Calculated properties

copper mercury telluride (CuHgTe2) in No. 122 was studied in HSE06+D3, where its ρ equals 7.71 g/cm³ and its E_compound − E_competing phases equals 102 meV/atom.
Within r2SCAN meta-GGA, ordered In0.75Al0.25N in No. 8 is found to have a ρ of 6.26 g/cm³, an E_compound − E_competing phases of 69 meV/atom and a cohesive energy of the solid of 4.16 eV atom⁻¹.
intermetallic Zr2MnFe3 in No. 166 was studied in r2SCAN meta-GGA, where its ρ equals 7.41 g/cm³, its E_compound − E_competing phases equals 6 meV/atom, its cohesive energy of the solid equals 4.95 eV atom⁻¹ and its N(EF) equals 0.33 per eV per atom.
Within r2SCAN meta-GGA, α-ThSi2-type LaSi2 in I41/amd is found to have a ρ of 4.94 g/cm³, an E_compound − E_competing phases of -14 meV/atom, a cohesive energy of the solid of 5.13 eV atom⁻¹ and a N(EF) of 0.44 per eV per atom. In the lab, it shows a density of 5.14 g/cm³ (X-ray).
CsCl-type USb was studied in r2SCAN meta-GGA, where its ρ equals 11.25 g/cm³, its E_compound − E_competing phases equals 167 meV/atom, its cohesive energy of the solid equals 4.58 eV atom⁻¹ and its N(EF) equals 0.25 per eV per atom. Experiment gives USb (Fm-3m) a cohesive energy of 930 kJ/mol, or 4.82 eV per atom (heats of formation). Experiment gives USb (NaCl type, Fm-3m) a density of 9.98 g/cm³.
PbLa7Y24O48 in R-3 was studied in HSE06 hybrid DFT, where its ρ equals 5.43 g/cm³ and its E_compound − E_competing phases equals 38 meV/atom.
intermetallic ScZr12In3 in No. 123 was studied in r2SCAN meta-GGA, where its ρ equals 6.81 g/cm³, its E_compound − E_competing phases equals 29 meV/atom, its cohesive energy of the solid equals 5.17 eV atom⁻¹ and its N(EF) equals 0.98 per eV per atom.
Within r2SCAN meta-GGA, intermetallic YMgNi in No. 63 is found to have a ρ of 4.48 g/cm³, an E_compound − E_competing phases of -12 meV/atom, a cohesive energy of the solid of 3.78 eV atom⁻¹ and a N(EF) of 0.63 per eV per atom.